Crystal; Symmetry; System; Functional; Remark; Result; observed
monoclinic ZnCoO2; Cm, monoclinic; -; PBEsol; -; net magnetization 0.75 μB/atom; -
rhombohedral In2TeSe; R3m, rhombohedral; -; HSE06@PBE; doubtful: the gap is so narrow that the bands may be crossed or inverted; calculated direct gap Eg,dir 0.165 eV; -
hexagonal ReZrS2Te2; P-6m2, hexagonal; under 1 GPa pressure; r2SCAN+D3(BJ); -; ΔV/V0 -2.693 %; -
4H-carborundum; -; input structure in space group P63mc; GW (G₀W₀@PBE); -; calculated band gap 3.06 eV; band gap 3.2 eV (4H, indirect)
trigonal GST225; -; uniaxial strain ∥ [1-100]: +1%; rev-vdW-DF2; -; volume 30.3 Å^3/atom; -
tetragonal Ca2Rb2AsSb; P4mm, tetragonal; -; PBEsol; -; effective mass of electrons 0.22 mₑ; -
monoclinic Hg3MgS3Se; Pm, monoclinic; -; PBE0@PBE; -; calculated direct gap Eg,dir 1.510 eV; -
trigonal lanthanum lutetium oxide; P3m1, trigonal; ε_biax = +1.5% in the (0001) plane, all other strains zero; MACE-MPA-0 (machine-learned potential); -; "ΔE vs. the undeformed cell 6.321 meV atom⁻¹; mean in-plane stress σ∥ (positive = tensile) 4.500 GPa"; -
monoclinic AlGaO3; Cm, monoclinic; under biaxial strain of +1.5% in the (100) plane; PBE; -; effective mass of electrons 0.31 mₑ; -
rhombohedral Al2B3Sb5; R3m, rhombohedral; -; PET-OMat-S (machine-learned potential); without LO-TO splitting; highest optical phonon frequency at Γ 569 cm-1; -
orthorhombic Sn3GeO8; Immm, orthorhombic; under biaxial strain of +0.5% in the (100) plane; SevenNet-l3i5+D3(BJ) (machine-learned potential); -; volume 11.8 Å^3/atom; -
GaAlP2; Pmm2; -; PET-MAD-S 1.6 (machine-learned potential); -; volume 20.4 Å^3/atom; -